* eta-Sn4Au in Ccce, (001) face, 6.7 Å thick film: DFT (PBE) average nearest-neighbor distance 2.736 Å, separation of the film's two opposite outermost atomic planes 4.904 Å, minimum interatomic distance 2.721 Å